* V3S2 [I4/mmm], at 1.5 GPa: HSE06+D3(BJ) calculated band gap 0.0 eV
* Ti3S3Se2Te [R3], at 2 GPa: PBEsol density of states within about 0.2 eV of the Fermi level 0.333 states/eV per atom